Simulation summary

We ran r2SCAN+rVV10 on one He atom in glassy Ga₂O₃ (guest at the saddle point in one glass model's migration bottleneck, inside a ring with 5 Ga and 5 O members, centred 1.7 Å from the nearest atom before gas insertion, tightest contact He to O 1.98 Å) (remark: a learned potential made the glass) and found that its Bader charge of He is -0.04 e, its largest displacement of an atom of the glass is 0.29 Å and its strain energy of the glass is 0.32 eV.
When He_i at the I2 fault lying in the (0001) plane in hexagonal Os in P6₃/mmc is calculated with DFT (r2SCAN), the Bader charge of He (on the lowest site in the fault) is -0.13 e, the distance from He to its nearest atom (on the lowest site in the fault) is 1.698 Å, the Bader charge of He (far from the fault) is -0.12 e, the distance from He to its nearest atom (far from the fault) is 1.778 Å and the relaxation volume (far from the fault) is 6.0 Å³.
We ran r2SCAN+rVV10 on one He atom in glassy Si₂N₂O (most favorable site in one cell, center to nearest glass atom 2.48 Å before insertion, shortest contact after insertion 2.50 Å for He–O, no thermal motion) (remark: a learned potential made the glass) and found that its Bader charge of He is -0.02 e, its largest displacement of an atom of the glass is 0.03 Å and its strain energy of the glass is 0.01 eV.
We ran r2SCAN+rVV10 on one He atom in low-density amorphous SiO₂ (guest at the saddle point in one glass model's migration bottleneck, inside a ring with 8 Si and 8 O members, centred 2.31 Å from the nearest atom before gas insertion, tightest contact He to O 2.44 Å) (remark: the glass is a bond-switching model) and found that its Bader charge of He is -0.01 e, its largest displacement of an atom of the glass is 0.13 Å and its strain energy of the glass is 0.02 eV.